Calculated properties

We ran r²SCAN on FeCoPtNi in I-4m2 and found that its density of states within about 0.4 eV of the Fermi level is 0.687 states/eV per atom, its spin polarisation near the Fermi level is -59.65 % and its largest spin moment on one atom is 3.147 μB.
We ran BEEF-vdW on tetragonal Cu2O in P4_32_12, #96 and found that its density of states within about 0.4 eV of the Fermi level is 0.056 states/eV per atom.
When orthorhombic La4PtNiPd2 in Pmm2, #25 is calculated with PBEsol, the density of states within about 0.4 eV of the Fermi level is 0.761 states/eV per atom, the shear modulus (Hill average) is 21.00 GPa, the Young's modulus (Hill average) is 57.72 GPa, the highest zone-centre vibration of the computed cell is 129.9 cm⁻¹, the energy of mixing from La4PtPd3 and La4PtNi3 in the Pmm2 structure is 6.635 meV/atom and the Poisson's ratio (Hill average) is 0.375.
We ran HSE06 on a neutral Ni vacancy in Ca2Ni2Zn in Immm (40-atom cell) and found that its density of states within about 0.4 eV of the Fermi level is 0.378 states/eV per atom.